DFT results

Mo6IrSi(210) in Pm-3 by DFT-PBEsol => work function 4.45 eV
PdO2(100) in Pa-3 by r2SCAN+rVV10 => work function 6.87 eV
LiNi2P2(103) in I4/mmm, NSP calculation by DFT-r2SCAN => work function 4.48 eV
CaTi2O4 in Cmcm, (130) surface by DFT-r2SCAN => work function 1.61 eV
Bi12AlO20 in I23, (110) surface by DFT-r2SCAN => work function 5.25 eV
Hf3Ge(121) in P42/n by DFT-r2SCAN => work function 3.93 eV
PtGe2(111) in Fm-3m by DFT-r2SCAN => work function 4.41 eV
PrIr2Si2(100) in Pnma by DFT-r2SCAN => work function 3.04 eV
Sm11Rh4Hg9(230) in Cmmm by DFT-r2SCAN => work function 3.35 eV
Ge3Te4(10-17) in R-3m by r2SCAN+rVV10 => work function 4.97 eV
NaPd3Ge2(21-31) in P6/mmm by DFT-r2SCAN => work function 4.36 eV
YRu3B2(30-31) in P6/mmm by r2SCAN+rVV10 => work function 4.13 eV
Nb3C2N(10-12) in P63/mmc by DFT-r2SCAN => work function 3.61 eV
CuBe2(001) in I4/mmm by DFT-r2SCAN => work function 3.58 eV
Au3Hg(10-13) in P63/mmc by DFT-r2SCAN => work function 4.79 eV
NiSn2(111) in Fm-3m, NSP calculation by DFT-r2SCAN => work function 4.33 eV
MoB(001) in P21/m by DFT-r2SCAN => work function 4.25 eV
ScW4C5 in P63/mmc, (10-12) surface by DFT-r2SCAN => work function 4.89 eV
TiTaRe2 in R-3m, (0001) surface by DFT-r2SCAN => work function 4.01 eV
Li4Be3B3(332) in Im-3m by DFT-r2SCAN => work function 2.56 eV
WMo in Cmmm, (010) surface by DFT-r2SCAN => work function 4.70 eV
Sc2Zr(001) in Cmcm by DFT-r2SCAN => work function 3.81 eV
ZrPd2Be3(11-21) in P6/mmm by r2SCAN+rVV10 => work function 4.33 eV
SrCo2Al9 in P6/mmm, (10-10) surface, no spin by DFT-r2SCAN => work function 3.58 eV